First-principles data

Ag₂GeTe₃(0 1 0) surface (Cmc2₁), 11.4 Å film / r2SCAN+D3(BJ)-ATM / ionization energy: 5.13 eV
Bi₂Sb₂Ga₂Te₉ (C2/m), two-dimensional (2D) nanosheet, 2 layers / LDA / ionization energy: 5.04 eV
Rb2CuAuCl2Br4 (I4/mmm), (100) surface, 11.1 Å film / HISS / ionization energy: 6.86 eV
InSc₂Y₃N₆(1 0 0) surface (C2/m), 15.0 Å film / r2SCAN+D3(BJ) / ionization energy: 3.19 eV